DFT results

crystal & case & functional & remark & result \\
\hline
amorphous 1:1:4 indium-gallium-zinc oxide & In atom (bonded to 5 O; to 6 O without the defect; 3.54 Å from the defect) at an O vacancy (charge 0; the missing O was bonded to 4 Zn; nearest metals Zn at 1.5 Å, Zn at 1.8 Å, Zn at 1.9 Å, Zn at 3.2 Å and Zn at 3.3 Å) & HSE06 on r²SCAN geometries & such values missed their lab check, which had only other elements; a learned potential made the glass & quadrupole coupling C_Q of ¹¹⁵In -196 MHz \\
surface reaction CH$_{2}$CHC_ads → CHCHC_ads + H_ads on single-crystal Rh(211) & - & optB88-vdW//rev-vdW-DF2 & the same calculation in rev-vdW-DF2 missed its lab check & activation barrier from the adsorbed reactant 0.38 eV \\
thermal ALD of Ir on Ir(111) from Ir(acac)3, then CH3CH2I, then H2 & doses: 10 Pa for 2 s then 100 Pa for 10 s then 100 Pa for 10 s, with 5 s purges, acac: acetylacetonate & a mean-field microkinetic model on optB88-vdW//rev-vdW-DF2 (worse than guessing on published processes) & this model missed its lab check; the model has no sink for the precursor's carbon, so any that stays limits growth; self-limited growth, with solid C favoured & net Ir growth per cycle (300 °C) 0.51 atoms/nm²; net Ir growth per cycle (400 °C) 0.32 atoms/nm² \\
gaseous Mo(acac) & name: (acetylacetonato)molybdenum & ωB97M-V//ωB97X-D3(BJ) & a ground state's spin is unsure & change in the cation's energy on relaxing from the neutral's geometry -0.41 eV \\
gas-phase reaction Al(iPr-amd)Cl2 → Al(CH3CH(CH3)NC(CH3)NCHCH3)Cl2 + CH3 & iPr-amd: N,N'-diisopropylacetamidinate & r²SCAN+rVV10//PBE0-D3(BJ) & not checked against measurements & reaction enthalpy at 298 K 288.1 kJ/mol \\
gas-phase dissociative ionization e⁻ + Ga(C5Me5)Me → Ga(C5Me5)⁺ + CH3 + 2 e⁻ & - & ωB97M-V//ωB97X-D3(BJ) & not checked against measurements; a structure keeps a stray imaginary mode & thermochemical threshold energy at 0 K 7.51 eV \\
Ru(0001)-p(2×2)-O (θ = 1/4, hcp sites) & surface Ru atom (bonded to O and 9 Ru, and to N of the adsorbate; 1.1 Å below the adsorbate-free surface's top heavy atom; one of 2 alike) beside intact adsorbed benzotriazole, adsorbate coverage of 0.99 per nm² & r²SCAN on r²SCAN+rVV10 geometries & - & Bader charge of Ru (ground state) 0.33 e; Bader charge of Ru (with the core hole, counting its charge) 0.01 e \\
amorphous InGaZnO$_{4}$ quenched at 270 K/ps & In atom (with a share of the trapped electrons; neighbours O at 2.13, 2.21, 2.25, 2.55 and 2.56 Å; nearest metal Ga at 2.62 Å; 2.05 Å from the defect) at an O vacancy holding one H (charge -1; as H on metal; the missing O was bonded to 1 In, 1 Ga and 2 Zn; nearest metals Zn at 1.8 Å, In at 2.0 Å, Ga at 2.2 Å, Zn at 2.3 Å and In at 3.4 Å) & r²SCAN & such values missed their lab check, which had only other elements; a learned potential made the glass; it may ionize in a larger cell; metals trap two of the electrons, and in HSE06 such forms are almost never as stable as charge +1; includes a lasting rearrangement of the glass & quadrupole coupling C_Q of ¹¹⁵In -417 MHz; field-gradient asymmetry η 0.17 \\